Calculated properties

unsupported w-GaN(11$\bar{2}$0) film (P6_3mc, 11 cation layers), uncovered surfaces by r2SCAN+rVV10 (remark: not checked against measurements) -> σ$_{surf}$ along the 5.19 Å cell vector (tension-positive convention) -0.83 N/m, surface stress in the in-plane direction orthogonal to the 5.19 Å edge of the surface cell (positive values tensile) -0.76 N/m, unsigned shear surface stress along the cell's 5.19 Å side 0.01 N/m